| crystal | symmetry | method | remark | photon energy at which absorption reaches 1 per μm [eV] |
|---|---|---|---|---|
| Li11Ta3O9F4 | Cm | r2SCAN+rVV10 with independent particles and HSE06's gap, where absorption reaches 1 per μm | 0.64 eV above the gap | 3.35 |